Relaxed structures from a DFT study of Ga on Si's site near the interface of SiO2 on the polar faces of Al0.25Ga0.75N

They can include metastable forms and reference structures, such as a clean host or a free molecule. Learned potentials proposed many of the starting structures, and made any amorphous part.

A periodic cell (Al20Ga60H6N75O73Si32, charge +1), relaxed in r2SCAN:
266
Lattice="11.4786 0 0 -0.4415 11.4701 0 0.8757 -0.6175 24.9292" pbc="T T T"
N 8.604 7.182 0.48
N 4.665 11.054 0.601
N 9.433 4.109 0.674
N 6.257 4.965 0.723
N 0.18 6.43 0.721
N 5.513 7.934 0.743
N 1.949 0.353 0.832
N 7.269 1.9 0.829
N 1.082 3.358 0.823
N 3.265 5.774 0.818
N 2.447 8.626 0.794
N 10.847 9.533 0.846
N 10.439 1.074 0.91
N 7.847 10.28 0.854
N 4.191 2.701 0.96
Ga 8.087 5.397 1.247
Ga 6.845 0.075 1.336
Ga 3.814 0.839 1.335
Ga 11.176 4.656 1.331
Ga 10.344 7.7 1.301
Ga 7.279 8.48 1.349
Ga 4.272 9.292 1.324
Al 1.123 10.026 1.304
Al 0.655 1.606 1.445
Ga 9.071 2.344 1.398
Ga 2.827 3.945 1.443
Al 5.056 6.226 1.417
Al 9.549 10.811 1.449
Ga 5.975 3.204 1.452
Ga 1.845 6.913 1.562
N 8.086 5.435 3.233
N 1.175 9.948 3.208
N 6.835 0.073 3.292
N 3.782 0.842 3.295
N 0.687 1.616 3.306
N 9.033 2.373 3.336
N 11.218 4.664 3.281
N 5.043 6.205 3.314
N 10.33 7.699 3.257
N 7.223 8.463 3.293
N 4.175 9.213 3.299
N 9.509 10.765 3.316
N 5.971 3.202 3.377
N 2.853 3.983 3.368
N 1.99 6.967 3.441
Ga 2.01 0.311 3.898
Ga 10.383 1.097 3.94
Ga 4.187 2.644 3.949
Ga 9.436 4.178 3.929
Al 6.371 4.961 3.934
Ga 8.563 7.2 3.931
Al 5.488 7.968 3.92
Ga 10.842 9.481 3.901
Ga 7.718 10.261 3.937
Ga 7.261 1.861 3.963
Ga 1.077 3.407 3.962
Al 3.323 5.708 3.988
Ga 0.166 6.433 3.978
Al 2.446 8.747 3.959
Ga 4.639 11.019 3.952
N 1.985 0.322 5.834
N 6.377 4.954 5.826
N 5.467 8.005 5.818
N 10.828 9.493 5.837
N 10.369 1.093 5.869
N 7.237 1.823 5.899
N 4.165 2.634 5.886
N 1.038 3.423 5.888
N 9.487 4.192 5.874
N 3.287 5.728 5.866
N 0.216 6.421 5.915
N 8.572 7.224 5.875
N 2.453 8.724 5.862
N 7.673 10.294 5.888
N 4.651 10.997 5.906
Al 6.816 0.075 6.504
Ga 3.747 0.828 6.498
Ga 0.662 1.602 6.497
Ga 9.026 2.376 6.47
Ga 5.947 3.17 6.506
Ga 2.825 3.93 6.489
Al 11.221 4.663 6.494
Ga 8.128 5.439 6.543
Ga 5.067 6.224 6.543
Al 1.972 6.958 6.462
Ga 10.344 7.729 6.507
Ga 7.227 8.491 6.528
Al 4.196 9.241 6.486
Ga 1.103 10.02 6.496
Ga 9.48 10.765 6.473
N 6.805 0.091 8.395
N 3.711 0.87 8.447
N 0.691 1.559 8.436
N 9.019 2.366 8.386
N 2.846 3.896 8.416
N 11.221 4.642 8.37
N 1.968 6.938 8.353
N 10.32 7.756 8.442
N 4.224 9.216 8.389
N 1.108 10.081 8.449
N 9.484 10.75 8.404
N 5.906 3.211 8.456
N 8.076 5.423 8.491
N 5.104 6.227 8.525
N 7.179 8.464 8.485
Ga 2.423 8.741 8.935
Ga 10.35 1.085 9
Ga 7.25 1.892 9.041
Al 4.156 2.657 8.962
Ga 0.156 6.44 8.975
Ga 7.703 10.266 9.024
Ga 4.601 11.029 9.045
Al 1.998 0.354 9.08
Ga 1.069 3.369 9.075
Ga 9.454 4.143 9.051
Ga 3.315 5.664 9.058
Ga 8.557 7.22 9.133
Ga 10.82 9.523 9.112
Al 6.359 4.933 9.162
Al 5.465 7.991 9.175
N 4.118 2.713 10.792
N 10.334 1.102 10.901
N 0.188 6.468 10.898
N 2.397 8.666 10.858
N 7.732 10.273 10.938
N 2.026 0.375 11.027
N 7.288 1.898 10.987
N 1.022 3.29 11.019
N 9.463 4.085 10.958
N 3.238 5.704 11.037
N 4.562 11.007 11.027
N 6.341 4.918 11.123
N 8.574 7.222 11.069
N 10.865 9.562 11.105
Al 1.911 6.937 11.201
N 5.378 8.061 11.158
Ga 6.825 0.094 11.526
Ga 3.841 0.989 11.533
Al 0.581 1.518 11.598
Al 9.051 2.351 11.58
Ga 5.853 3.065 11.588
Ga 11.227 4.656 11.56
Ga 1.218 10.03 11.604
Ga 9.469 10.814 11.568
Ga 2.784 3.876 11.672
Ga 8.187 5.389 11.685
Ga 7.253 8.517 11.697
Al 3.977 9.315 11.658
Ga 5 6.205 11.832
Ga 10.367 7.722 11.775
O 5.101 1.947 13.027
O 2.671 9.708 13.092
O 11.722 0.92 13.209
H 2.841 3.786 13.189
O 6.937 -0.108 13.295
O 9.321 2.108 13.272
O 11.377 5.139 13.298
H 10.567 7.846 13.289
O 8.676 5.227 13.408
O 7.552 8.876 13.465
O 4.965 6.095 13.665
O 9.086 11.013 13.758
Si 10.302 1.054 13.986
Si 7.502 10.372 14.041
Si 10.066 5.228 14.219
Si 5.204 2.259 14.635
O 3.23 7.704 14.741
Si 2.939 9.281 14.684
O 6.356 3.418 14.785
O 4.309 10.079 14.928
Si 4.117 6.359 15.011
O 3.708 2.67 15.095
O 2.99 5.203 15.249
O 10.047 6.547 15.2
O 10.14 3.991 15.252
O 10.621 1.439 15.521
O 6.882 10.418 15.547
O 5.639 1.021 15.56
O 1.143 3.22 15.68
O 1.715 9.596 15.698
Si 2.685 3.707 15.792
Si 5.355 10.914 15.831
O 7.708 5.554 15.922
Si 11.059 2.939 16.025
Si 7.097 4.038 16.098
Si 8.884 6.65 16.3
O 5.01 6.539 16.396
O 8.495 8.231 16.516
O 10.693 9.738 16.529
O 8.123 2.971 16.76
Si 0.739 9.397 16.993
O 5.909 4.219 17.193
Si 9.295 9.405 17.308
O 4.876 10.6 17.334
O 3.024 3.693 17.354
O 10.625 3.052 17.594
O 0.746 7.87 17.603
O 8.411 10.729 17.641
Si 5.544 5.705 17.721
O 9.413 6.184 17.764
Si 9.069 2.94 18.09
O 1.225 10.458 18.145
O 6.868 6.223 18.571
Si 3.02 4.581 18.679
O 1.702 5.532 18.705
Si 5.284 -0.311 18.84
O 4.321 5.553 18.769
O 9.763 8.916 18.792
O 8.919 1.564 18.905
Si 1.245 7.065 18.934
Si 8.354 0.065 18.977
O 4.339 1.003 18.985
Si 8.403 5.745 18.95
O 8.569 4.135 19.081
O 6.775 0.141 19.186
O 2.576 7.904 19.334
Si 1.495 -0.443 19.665
O 3.096 3.438 19.813
O 4.363 9.893 19.76
O 1.951 1.086 19.882
Si 3.379 1.857 19.993
O 11.609 6.98 20.143
Si 9.802 9.825 20.14
O 11.005 10.893 20.131
O 8.946 6.429 20.318
Si 3.122 9.038 20.321
O 8.47 10.713 20.266
O 1.935 10.089 20.664
Si 10.238 7.136 20.993
O 9.973 8.707 21.279
O 4.098 1.834 21.432
O 3.406 8.223 21.707
O 6.09 0.238 22.23
Si 5.152 1.475 22.575
O 10.28 6.524 22.551
O 5.694 8.733 22.98
O 1.217 7.448 23.133
Si 2.582 8.255 23.063
O 5.883 2.783 23.228
O 8.8 3.81 23.329
O 11.503 4.234 23.301
O 2.728 5.028 23.295
O 7.714 6.036 23.287
O 1.617 0.593 23.377
O 10.377 1.807 23.369
O 5.362 5.649 23.363
O 8.554 8.268 23.545
Ga 6 10.426 23.459
O 2.514 9.748 23.643
O 10.365 10.194 23.616
O 7.781 10.843 23.596
O 4.178 0.761 23.743
Ga 7.047 4.195 23.671
Ga 1.028 5.675 23.659
Si 9.127 6.743 23.667
Ga 6.355 7.275 23.69
Si 10.253 3.343 23.781
Ga 11.369 0.433 23.865
Si 2.87 -0.131 24.008
Si 8.873 9.788 24.017
Si 3.955 5.585 24.087
O 3.536 7.437 24.301
H 8.167 1.266 24.734
H 1.982 2.742 24.727
H 11.638 8.962 24.753
H 5.129 2.182 24.876

A periodic cell (Al20Ga60H6N75O73Si32, charge +1), relaxed in r2SCAN:
266
Lattice="11.4786 0 0 -0.4415 11.4701 0 0.8757 -0.6175 24.9292" pbc="T T T"
N 8.59 7.25 0.471
N 3.365 5.556 0.605
N 9.472 4.169 0.68
N 6.338 4.987 0.74
N 0.251 6.415 0.67
N 5.486 8.001 0.711
N 4.674 11.1 0.686
N 1.939 0.343 0.844
N 2.438 8.709 0.786
N 10.422 1.107 0.938
N 7.302 1.935 0.867
N 1.099 3.338 0.876
N 10.801 9.549 0.886
N 7.816 10.351 0.866
N 4.239 2.61 1.007
Ga 11.234 4.672 1.341
Ga 8.144 5.452 1.288
Al 5.042 6.22 1.321
Ga 2.011 6.861 1.324
Ga 10.397 7.693 1.261
Al 1.099 10.009 1.334
Ga 6.844 0.129 1.418
Ga 3.784 0.797 1.426
Ga 9.088 2.402 1.428
Ga 7.281 8.532 1.367
Ga 4.229 9.329 1.37
Al 0.65 1.602 1.471
Ga 6.001 3.214 1.462
Ga 2.868 3.875 1.482
Al 9.528 10.839 1.474
N 8.108 5.458 3.25
N 5.051 6.223 3.249
N 10.354 7.697 3.23
N 1.169 9.954 3.235
N 0.69 1.611 3.331
N 11.24 4.671 3.285
N 2.045 6.955 3.296
N 7.232 8.483 3.297
N 4.19 9.232 3.326
N 9.503 10.78 3.338
N 6.838 0.102 3.35
N 3.769 0.838 3.358
N 9.044 2.404 3.362
N 5.979 3.223 3.387
N 2.874 3.969 3.392
Ga 1.997 0.302 3.939
Ga 9.462 4.206 3.947
Al 6.376 4.987 3.92
Al 3.336 5.719 3.949
Ga 0.232 6.451 3.915
Ga 8.592 7.223 3.93
Al 5.494 7.973 3.911
Al 2.45 8.726 3.923
Ga 10.842 9.483 3.898
Ga 10.384 1.112 3.961
Ga 7.274 1.896 3.993
Ga 4.203 2.646 3.979
Ga 1.089 3.407 3.971
Ga 7.722 10.279 3.966
Ga 4.643 11.025 3.994
N 6.383 4.972 5.817
N 3.298 5.739 5.84
N 5.478 8.01 5.812
N 2.458 8.72 5.84
N 10.83 9.501 5.837
N 1.988 0.328 5.866
N 10.373 1.106 5.888
N 7.246 1.843 5.922
N 4.178 2.642 5.909
N 1.048 3.43 5.896
N 9.5 4.21 5.887
N 0.242 6.435 5.876
N 8.586 7.24 5.872
N 7.678 10.306 5.91
N 4.657 11.006 5.936
Al 6.823 0.091 6.521
Ga 3.751 0.837 6.518
Ga 0.667 1.614 6.514
Ga 9.037 2.394 6.486
Ga 5.956 3.191 6.518
Ga 2.835 3.946 6.487
Al 11.239 4.684 6.486
Ga 8.134 5.456 6.54
Ga 5.071 6.234 6.539
Al 1.986 6.964 6.452
Ga 10.364 7.732 6.495
Ga 7.235 8.498 6.532
Al 4.199 9.242 6.481
Ga 1.11 10.016 6.494
Ga 9.49 10.773 6.483
N 1.977 6.946 8.345
N 6.811 0.106 8.41
N 9.026 2.38 8.4
N 2.853 3.91 8.416
N 11.231 4.659 8.366
N 10.331 7.763 8.434
N 4.229 9.223 8.387
N 1.116 10.087 8.45
N 9.493 10.762 8.413
N 3.716 0.882 8.462
N 0.696 1.573 8.45
N 5.912 3.227 8.466
N 8.082 5.436 8.489
N 5.109 6.237 8.522
N 7.186 8.474 8.488
Ga 2.429 8.747 8.934
Ga 10.356 1.097 9.01
Al 4.162 2.671 8.969
Ga 0.168 6.453 8.976
Ga 7.711 10.277 9.027
Ga 4.606 11.037 9.048
Al 2.002 0.363 9.086
Ga 7.255 1.909 9.052
Ga 1.076 3.385 9.079
Ga 9.464 4.16 9.051
Ga 3.322 5.675 9.06
Ga 8.568 7.231 9.13
Ga 10.829 9.53 9.111
Al 6.365 4.947 9.167
Al 5.471 8.001 9.174
N 4.121 2.726 10.8
N 10.337 1.116 10.911
N 0.196 6.481 10.899
N 2.403 8.675 10.856
N 7.737 10.285 10.939
N 2.027 0.386 11.032
N 7.29 1.914 10.999
N 1.028 3.306 11.024
N 9.47 4.101 10.959
N 3.244 5.716 11.041
N 4.565 11.019 11.03
N 6.345 4.931 11.127
N 8.583 7.233 11.065
N 10.87 9.573 11.104
Al 1.918 6.948 11.208
N 5.384 8.072 11.158
Ga 6.829 0.105 11.523
Ga 3.841 1 11.537
Al 0.586 1.533 11.604
Al 9.054 2.367 11.586
Ga 5.853 3.078 11.601
Ga 11.232 4.67 11.565
Ga 1.223 10.039 11.605
Ga 9.475 10.826 11.568
Ga 2.789 3.889 11.682
Ga 8.192 5.402 11.685
Ga 7.261 8.528 11.69
Al 3.982 9.327 11.654
Ga 5.005 6.217 11.834
Ga 10.373 7.734 11.774
O 5.082 1.964 13.045
O 2.659 9.727 13.085
O 11.729 0.948 13.22
H 2.845 3.798 13.2
O 6.94 -0.098 13.292
O 9.324 2.13 13.279
O 11.372 5.16 13.303
H 10.576 7.859 13.287
O 8.672 5.235 13.41
O 7.572 8.887 13.455
O 4.963 6.103 13.666
O 9.093 11.033 13.756
Si 10.306 1.077 13.991
Si 7.514 10.383 14.03
Si 10.06 5.248 14.223
Si 5.193 2.268 14.654
O 3.211 7.709 14.715
Si 2.924 9.288 14.672
O 6.348 3.425 14.796
O 4.301 10.076 14.915
Si 4.11 6.377 15.008
O 3.711 2.685 15.151
O 10.031 6.575 15.194
O 10.141 4.018 15.264
O 2.994 5.216 15.268
O 10.615 1.462 15.529
O 6.887 10.417 15.531
O 5.635 1.016 15.56
O 1.141 3.236 15.7
O 1.692 9.597 15.679
Si 2.68 3.729 15.829
Si 5.358 10.906 15.809
O 7.693 5.582 15.915
Si 11.054 2.961 16.037
Si 7.082 4.068 16.102
Si 8.866 6.679 16.293
O 5.003 6.584 16.389
O 8.461 8.255 16.509
O 10.664 9.731 16.521
O 8.11 3.012 16.773
Si 0.718 9.41 16.978
O 5.888 4.261 17.19
Si 9.257 9.434 17.3
O 4.905 10.566 17.317
O 2.98 3.744 17.402
O 10.614 3.076 17.605
O 0.777 7.905 17.635
O 8.375 10.766 17.633
Si 5.541 5.754 17.713
O 9.406 6.218 17.755
Si 9.058 2.983 18.101
O 1.187 10.51 18.094
O 6.867 6.27 18.555
Si 3.035 4.638 18.725
Si 5.241 -0.246 18.775
O 4.285 1.073 18.771
O 1.724 5.593 18.801
O 4.327 5.616 18.772
O 9.714 8.953 18.789
O 8.89 1.603 18.908
Si 8.398 5.794 18.948
Si 8.305 0.112 18.962
Si 1.25 7.128 18.996
O 8.569 4.184 19.092
O 6.721 0.218 19.179
O 2.546 7.986 19.459
Si 1.417 -0.349 19.587
O 1.895 1.185 19.736
O 4.277 10.046 19.774
Si 3.364 1.868 19.856
O 3.181 3.475 19.852
O 11.361 -0.469 20.038
O 11.566 7.039 20.148
Si 9.752 9.892 20.118
O 8.916 6.503 20.31
O 8.398 10.749 20.255
Si 3.05 9.197 20.384
O 1.83 10.232 20.642
Si 10.202 7.215 20.994
O 4.135 1.571 21.249
O 9.957 8.796 21.272
O 3.379 8.531 21.82
O 10.207 6.622 22.55
Si 4.631 1.501 22.745
O 5.77 9.161 22.904
O 1.264 7.288 23.021
O 6.171 1.186 23.085
O 5.593 4.683 23.068
O 2.923 5.099 23.105
Si 2.507 8.267 23.128
O 8.951 4.138 23.296
O 11.632 4.195 23.278
O 7.578 6.308 23.31
O 4.074 0.068 23.369
O 10.256 1.897 23.401
O 1.579 0.754 23.502
O 8.204 -0.459 23.61
O 4.009 2.756 23.611
Ga 1.248 5.578 23.623
O 8.507 8.412 23.562
O 10.327 10.309 23.616
Ga 5.923 10.835 23.62
Ga 7.249 4.492 23.732
Si 9.09 6.864 23.672
Ga 6.445 7.782 23.738
O 1.875 9.638 23.736
Si 10.318 3.446 23.793
Si 4.175 4.413 23.762
Ga 11.302 0.551 23.896
Si 2.656 -0.288 24.024
Si 8.834 9.94 24.036
O 3.636 7.829 24.287
H 8.192 1.273 24.772
H 2.027 2.668 24.783
H 11.635 9.014 24.794
H 5.136 2.042 24.925

A periodic cell (Al20Ga60H6N75O73Si32, charge +1), relaxed in r2SCAN:
266
Lattice="11.4786 0 0 -0.4415 11.4701 0 0.8757 -0.6175 24.9292" pbc="T T T"
N 8.634 7.192 0.488
N 9.459 4.102 0.646
N 6.29 4.927 0.716
N 0.226 6.417 0.707
N 5.504 7.921 0.674
N 7.289 1.874 0.821
N 1.109 3.351 0.818
N 3.32 5.749 0.774
N 7.839 10.322 0.836
N 1.994 0.342 0.864
N 10.486 1.073 0.906
N 4.194 2.657 0.94
N 10.869 9.543 0.88
N 4.66 11.005 0.938
Ga 8.11 5.389 1.224
N 2.411 8.752 1.24
Ga 11.205 4.654 1.321
Ga 10.388 7.695 1.284
Ga 7.274 8.489 1.3
Ga 6.847 0.072 1.374
Ga 3.813 0.827 1.417
Al 0.7 1.604 1.441
Ga 9.099 2.338 1.371
Ga 5.983 3.176 1.439
Ga 2.861 3.952 1.417
Al 5.08 6.202 1.38
Ga 4.238 9.225 1.359
Al 1.129 10.05 1.436
Al 9.559 10.816 1.438
Ga 1.923 6.942 1.481
N 8.1 5.433 3.22
N 6.853 0.087 3.34
N 0.695 1.63 3.312
N 9.042 2.377 3.32
N 11.224 4.664 3.274
N 5.062 6.207 3.294
N 10.343 7.705 3.254
N 7.227 8.469 3.264
N 1.127 10.007 3.347
N 9.499 10.773 3.313
N 3.771 0.86 3.377
N 5.977 3.198 3.372
N 2.871 3.983 3.356
N 1.996 6.946 3.43
N 4.194 9.207 3.4
Ga 10.387 1.105 3.931
Ga 9.447 4.181 3.914
Al 6.384 4.96 3.913
Ga 8.573 7.202 3.904
Al 5.516 7.949 3.927
Al 2.423 8.739 3.933
Ga 10.81 9.486 3.929
Ga 7.723 10.258 3.94
Ga 1.998 0.345 3.961
Ga 7.278 1.878 3.968
Ga 4.196 2.666 3.966
Ga 1.091 3.421 3.95
Al 3.333 5.712 3.968
Ga 0.182 6.435 3.953
Ga 4.65 11.033 3.966
N 6.382 4.958 5.815
N 5.479 8.004 5.826
N 1.984 0.339 5.889
N 10.37 1.101 5.869
N 7.243 1.834 5.908
N 4.171 2.647 5.906
N 1.043 3.433 5.886
N 9.491 4.197 5.868
N 3.294 5.731 5.859
N 0.217 6.427 5.906
N 8.572 7.229 5.861
N 2.449 8.725 5.865
N 10.812 9.498 5.864
N 7.675 10.296 5.897
N 4.653 11.005 5.928
Al 1.974 6.961 6.448
Al 6.822 0.083 6.505
Ga 3.755 0.84 6.513
Ga 0.654 1.622 6.509
Ga 9.032 2.387 6.469
Ga 5.954 3.181 6.509
Ga 2.825 3.941 6.488
Al 11.224 4.672 6.484
Ga 8.131 5.445 6.53
Ga 5.07 6.222 6.537
Ga 10.342 7.726 6.501
Ga 7.236 8.494 6.53
Al 4.193 9.241 6.476
Ga 1.1 10.018 6.495
Ga 9.477 10.777 6.483
N 1.966 6.942 8.348
N 6.805 0.101 8.4
N 0.684 1.573 8.448
N 9.018 2.376 8.389
N 2.842 3.905 8.419
N 11.219 4.65 8.366
N 10.315 7.76 8.442
N 4.224 9.223 8.386
N 9.479 10.762 8.416
N 3.712 0.88 8.462
N 5.906 3.221 8.461
N 8.075 5.433 8.486
N 5.103 6.234 8.523
N 7.18 8.472 8.49
N 1.103 10.087 8.452
Ga 2.421 8.747 8.923
Ga 10.344 1.097 9.007
Ga 7.249 1.903 9.043
Al 4.155 2.67 8.961
Ga 9.452 4.155 9.047
Ga 0.155 6.447 8.968
Ga 7.7 10.275 9.031
Ga 4.602 11.033 9.045
Al 1.992 0.362 9.078
Ga 1.066 3.382 9.078
Ga 3.315 5.673 9.054
Ga 8.555 7.227 9.132
Ga 10.817 9.528 9.108
Al 6.359 4.944 9.161
Al 5.463 7.998 9.172
N 4.11 2.726 10.794
N 2.393 8.674 10.844
N 10.326 1.114 10.908
N 0.183 6.479 10.893
N 7.725 10.285 10.947
N 2.016 0.384 11.026
N 7.283 1.912 10.99
N 1.017 3.301 11.026
N 9.459 4.098 10.958
N 3.235 5.714 11.037
N 4.558 11.018 11.032
N 6.336 4.933 11.124
N 8.567 7.236 11.072
N 10.858 9.57 11.107
Al 1.907 6.948 11.191
N 5.374 8.072 11.158
Ga 6.82 0.109 11.533
Ga 3.828 0.998 11.518
Al 0.574 1.525 11.604
Al 9.045 2.363 11.586
Ga 5.849 3.081 11.591
Ga 11.221 4.668 11.56
Al 3.969 9.324 11.648
Ga 1.214 10.035 11.601
Ga 9.464 10.825 11.57
Ga 2.78 3.89 11.673
Ga 8.181 5.4 11.685
Ga 7.245 8.532 11.707
Ga 4.994 6.219 11.836
Ga 10.363 7.731 11.767
O 5.096 1.997 13.034
O 2.633 9.712 13.07
O 11.712 0.923 13.213
H 2.83 3.805 13.194
O 6.939 -0.07 13.303
O 9.321 2.126 13.279
O 11.373 5.161 13.296
H 10.557 7.855 13.284
O 8.673 5.244 13.408
O 7.53 8.903 13.476
O 4.949 6.115 13.67
O 9.072 11.031 13.793
Si 10.296 1.069 13.998
Si 7.484 10.398 14.061
Si 10.063 5.251 14.219
Si 5.201 2.32 14.636
O 3.243 7.749 14.749
Si 2.93 9.319 14.663
O 6.355 3.475 14.785
O 4.293 10.149 14.842
Si 4.115 6.396 15.023
O 3.712 2.729 15.118
O 10.043 6.577 15.191
O 10.14 4.021 15.257
O 2.981 5.249 15.281
O 5.652 1.08 15.545
O 10.626 1.471 15.527
O 6.835 10.44 15.56
O 1.145 3.256 15.695
O 1.722 9.648 15.685
Si 2.683 3.753 15.827
Si 5.307 10.967 15.796
O 7.705 5.595 15.919
Si 11.061 2.97 16.032
Si 7.093 4.082 16.105
Si 8.879 6.688 16.292
O 5.014 6.58 16.403
O 8.486 8.271 16.487
O 10.694 9.752 16.467
O 8.12 3.016 16.766
Si 0.734 9.442 16.967
O 5.906 4.262 17.201
Si 9.305 9.444 17.259
O 4.713 10.679 17.265
O 3.004 3.732 17.395
O 10.623 3.087 17.6
O 0.748 7.918 17.581
O 8.465 10.8 17.576
Si 5.542 5.748 17.731
O 9.409 6.233 17.757
Si 9.068 2.988 18.095
O 1.166 10.536 18.107
O 6.87 6.269 18.572
Si 3.018 4.631 18.717
O 1.706 5.593 18.735
Si 5.222 -0.217 18.766
O 4.322 5.599 18.782
O 9.75 8.967 18.752
Si 8.337 0.112 18.89
O 8.913 1.605 18.908
Si 1.238 7.13 18.929
O 6.755 0.176 18.982
O 4.333 1.116 19.007
Si 8.406 5.796 18.953
O 8.574 4.185 19.084
O 2.558 7.985 19.319
Si 1.428 -0.351 19.623
O 4.323 10 19.703
O 1.906 1.172 19.84
O 3.108 3.505 19.873
Si 3.346 1.912 20.042
O 11.364 -0.48 20.072
O 11.59 7.072 20.119
Si 9.759 9.878 20.096
O 8.364 10.708 20.209
O 8.947 6.487 20.314
Si 3.076 9.155 20.281
O 1.869 10.181 20.612
Si 10.234 7.205 20.994
O 9.929 8.782 21.25
O 4.007 1.797 21.512
O 6.11 0.225 21.733
O 3.471 8.425 21.651
Ga 6.402 10.238 22.4
Si 5.192 1.315 22.493
O 10.312 6.616 22.539
O 6 8.54 22.524
O 1.426 7.281 23.049
Si 2.813 8.07 23.057
O 5.988 2.521 23.229
O 11.431 4.312 23.25
O 10.569 1.804 23.332
O 8.776 3.63 23.298
O 5.522 5.3 23.311
O 7.794 6.003 23.313
O 1.77 0.365 23.357
O 2.786 4.698 23.368
O 7.748 10.794 23.459
Ga 1.161 5.566 23.65
Ga 6.313 7.152 23.605
O 8.593 8.286 23.571
O 10.366 10.225 23.625
O 4.4 0.403 23.652
Si 10.275 3.32 23.747
Ga 7.048 4.087 23.65
Si 9.166 6.77 23.671
O 3.908 7.098 23.836
Ga 11.514 0.411 23.864
O 2.655 9.494 23.852
Si 3.016 -0.347 24.034
Si 4.05 5.433 23.968
Si 8.878 9.809 24.01
H 8.142 1.242 24.725
H 2.032 2.761 24.723
H 5.153 2.076 24.848
H 11.735 8.979 24.785
